| formula | case | method | remark | band position with Morse anharmonic correction [cm^-1] |
|---|---|---|---|---|
| α-cristobalite SiO2(101) slab bearing 4.9 single silanols (≡Si-OH) per square nanometer of surface | band of the O-H stretch of weakly hydrogen-bonded OH bonded to Si (the lower in wavenumber of 2 such; one mode per cell) at the reacting site before the step O-H* + Hf(NEt2)4 → O-Hf(NEt2)3* + HNEt2, 1.6 nm² surface cell | r²SCAN+rVV10 | such values missed their lab check in r2SCAN+rVV10; rough for a hydrogen-bonded group | 3500 |
| TiN(111) terminated with a complete NH layer continuing the N sublattice | band of the N-H stretch of hydrogen-bonded NH bonded to three Ti (2 modes per cell) at the reacting site after the step N-H* + MoO2Cl2 → N-MoO2Cl* + HCl, 0.9 nm² surface cell | r²SCAN+rVV10 | such values missed their lab check in r2SCAN+rVV10; an idealized termination; the product may have lower forms; rough for a hydrogen-bonded group | 3279 |